Simulation summary

Fe3CuO [Pm-3m] was studied in PET-OMat-S (machine-learned potential), where its min. optical phonon freq. at Γ (imag. as negative) equals 86.63 cm^-1. Within SevenNet-0 (machine-learned potential), Zr3TiPd12 [P-3m1, No. 164] is found to have a mean atomic volume of 16.2 Å^3/atom. Within DD-RSH-CAM, IrSbP [P21/c, No. 14] (+0.8% biaxial strain in the (001) plane) is found to have a calculated energy band gap of 1.29 eV. BaLaZnNbO6 [P1] was studied in PBEsol, where its mean atomic volume equals 13.0 Å^3/atom. W2Co2Ni3 [Cmmm] was studied in PBEsol, where its magnetic moment equals 0.50 μB per atom. IrNi3Si2 [P-6m2, No. 187] was studied in r²SCAN, where its ΔE_f equals -0.43 eV/atom. MgPbSnSe3 [P3m1, No. 156] was studied in LDA, where its mean atomic volume equals 24.4 Å^3/atom. Within PBEsol, Ba3SrSn2O6 [P-3m1, No. 164] is found to have a calculated direct band gap of 2.313 eV.